We ran r2SCAN on Cu at the Σ5 (001) twist grain boundary in fcc Ir (one solute atom per 0.74 nm²) (remark: not checked against measurements) and found that its surface segregation energy from a substitutional site in bulk Ir, solute at its most stable site on either fracture surface (negative if bound) is -0.76 eV.